Computed values

Crystal; Space group; Theory; Remark; Mixing energy relative to PuBr3 and LaBr3 in the P63/m structure [meV/atom]
LaPuBr6; P-3; DFT (r2SCAN); doubtful: it includes the strain energy of another functional's geometry; 3.857